Computed values

## K4Hf5O12 in P-3m1, at 600 K
r2SCAN results
median free path (heat carriers): 9.1 nm
median speed (heat carriers): 2.6 km/s
median lifetime (heat carriers): 3.3 ps

## AgCrSnSe2S2 in Imm2, no. 44
r2SCAN results
highest mode slope: 6.5 cm-1/GPa
highest mode Gruneisen parameter: 1.34
least Gruneisen parameter of modes from 50 cm-1: -0.9
bulk modulus: 70 GPa